DFT results

[r2SCAN meta-GGA] S at the asymmetric 52.2° grain boundary (3 -4 0)/(2 -11 10) (Σ75) in CsCl-type NiAl, lowest arrangement found, 3.25 solute atoms per nm² (remark: not checked against measurements; the solute changed the boundary's structure): average segregation energy per solute atom relative to the most stable site in bulk NiAl (negative if bound) = -4.69 eV